crystal; case; functional; remark; electric quadrupole coupling constant C_Q of the O-17 nucleus [MHz]
amorphous InGaZnO₄ cooled from the melt at 3 K/ps; "O atom (bonded to 1 In, 1 Ga and 2 Zn; 3.84 Å from the defect) at an O vacancy holding two H (charge 0; as two H on metals; the missing O was bonded to 3 Ga; nearest metals Ga at 1.6 Å, Ga at 2.1 Å, Ga at 2.8 Å, Ga at 2.9 Å and Zn at 3.3 Å)"; HSE06 on r²SCAN geometries; "such values missed their lab check; a learned potential made the glass; includes a lasting rearrangement of the glass"; -3.01